Cs₆HgC₄₈ (cesium mercury carbide) (space group P6/mmm); r2SCAN; formation energy: -0.1 eV per atom
Ni₃CdInS₂ (nickel cadmium indium sulfide) (space group R3̄m); PBEsol; phonon-limited resistivity at 300 K along the best direction: 15.09 μΩ cm; ratio of the highest to the lowest resistivity by direction: 2.04; phonon-limited resistivity at 77 K by Ziman's formula: 2.74 μΩ cm; rise of the phonon-limited resistivity with temperature at 300 K: 0.38 % per K; Drude lifetime of the electrons at 300 K: 21.2 fs; plasma energy in PBEsol: 3.56 eV
Cs₂P₂S₆ (space group Immm); r²SCAN+rVV10; theoretical least direct gap: 2.15 eV
Ir5PtBe3 (space group I4mm); r2SCAN; reflectance at 58.4 nm by TDDFT: 29.5 %; reflectance at 30.4 nm by TDDFT: 2.16 %; depth of absorption at 58.4 nm by TDDFT: 4.5 nm; depth of absorption at 30.4 nm by TDDFT: 14.3 nm
gamma-Si3N4 (space group Fd-3m); r2SCAN; net magnetic moment: 0.0 μB per atom
KNa₂Nb₂O₁₄P₃ (space group C2/c); r2SCAN; formation energy: -2.6 eV per atom
NaCaBO3 (space group P63/mmc); r2SCAN; net magnetic moment: 0.0 μB per atom
BiH₃F₆ (space group R3); HSE06; volume: 13 Å³ per atom